Computed values

Formula & Symmetry & System & Functional & Result \\
\hline
Ti2RhS4 & C2/m & (001) surface, 10.4 Å film & r²SCAN & average distance from each atom to its closest neighbor 2.323 angstrom; film thickness measured between the outermost atomic centers 9.910 angstrom; closest atom–atom distance 2.203 angstrom \\
Pd₂Se₃ & R3̄c & V_Pd⁰, 30 atoms/cell & HSE12s & D(E) averaged from about 0.4 eV below to about 0.4 eV above E_F 0.404 states/eV per atom \\